Calculated properties

Cs2AgCaBr5 [Cmc21]
functional: r²SCAN+rVV10
ΔE_hull: 26 meV/atom
cohesive energy: 3.38 eV per atom
density ρ: 4.20 g/cm³